Computed values

DFT (PBE) run on MgZnAl4O8 (F-43m) finished: Voigt-Reuss-Hill Poisson ratio ν_VRH = 0.272, polycrystalline longitudinal sound velocity = 8.963 km s⁻¹, S-wave velocity of the polycrystalline material = 5.015 km s⁻¹, elastic Debye temperature θD = 778.1 K
DFT (PBEsol) run on TiZrN2 (P3m1, no. 156) finished: cell volume per atom = 11 A^3/atom
DFT (PBEsol) run on Zn3MgO4 (Cm, no. 8), (100)-plane biaxial strain: +2.4%, cell clamped out of plane (remark: without LO-TO splitting) finished: top zone-centre optical mode = 503 cm⁻¹
PET-OMat-S (machine-learned potential) run on SnGe (F-43m, no. 216), external pressure of 4.5 GPa finished: cell volume per atom = 28 A^3/atom